Simulation summary

| Formula | Space group | Theory | Cell volume per atom [Å³ per atom] |
|---|---|---|---|
| Mg2ScSi2 | P-1 | DFT (r2SCAN) | 20.5 |